First-principles data

When O1 Ru1 S1 (space group Pmn2<sub>1</sub>, #31) is calculated with DFT (PBEsol), the bulk modulus is 219 GPa. We ran DFT (PBE) on ordered Cd<sub>0.5</sub>Hg<sub>0.5</sub>S<sub>0.5</sub>Se<sub>0.5</sub> (space group P3m1, #156) and found that its mean atomic volume is 28.4 Å3/atom. When ordered NbW<sub>0.5</sub>Mo<sub>0.5</sub> (space group Pmm2, #25) (4 GPa) is calculated with PET-MAD-S 1.6 (machine-learned potential), the mean atomic volume is 16.5 Å3/atom. We ran DFT (PBE) on N8 Si5 Zr1 (space group I-4, #82) and found that its calculated minimum direct band gap is 3.280 eV.